With hybrid DFT (HSE06), we obtain for monoclinic Pr$_{2}$Ti$_{2}$O$_{7}$ (remark: 4f levels left out) a computed minimum direct band gap of 4.52 eV.
With r2SCAN+rVV10, we obtain for MgCl$_{2}$·2H$_{2}$O in C2/m an electric field gradient V$_{zz}$ at Cl of 3.04 ×10²¹ V/m², a (V$_{xx}$ − V$_{yy}$)/V$_{zz}$ at the Cl site of 0.89, a magnitude of the Cl quadrupole coupling constant of 6.00 MHz and a highest NQR transition frequency for Cl of 3.37 MHz.